DFT results

Calculations on orthorhombic Rb5LiO6 (Imm2) with vdW-DF2 yield a formation energy per atom of -1.36 eV atom⁻¹.

Calculations on cubic CaZnAl4 (F-43m) with PET-OMAD-S (machine-learned potential) yield a formation energy per atom of -0.03 eV atom⁻¹.

Calculations on ScZrAl4 (F-43m) with MS1 yield a formation energy per atom of -0.53 eV atom⁻¹.

Calculations on monoclinic Sr6Ag3Al2Sn (C2) with rMS-RPBEl (remark: doubtful: it relaxed to a cell whose proportions differ from the given one's by over 8%) yield a formation energy per atom of -0.28 eV atom⁻¹.

Calculations on Ca4InGa5Si2 (Imm2) with optB86b-vdW (remark: doubtful: it includes the strain energy of another functional's geometry) yield a formation energy per atom of -0.45 eV atom⁻¹.

With r2SCAN meta-GGA, we obtain for AgInSn (Pmc21) a formation energy per atom of 0.04 eV atom⁻¹.

Calculations on Ge7C3 (Imm2) with HSE06 hybrid DFT yield a formation energy per atom of 0.57 eV atom⁻¹.

Calculations on tetragonal TaNb3C4 (I4/mmm) with PET-OMat-S (machine-learned potential) yield a formation energy per atom of -0.55 eV atom⁻¹.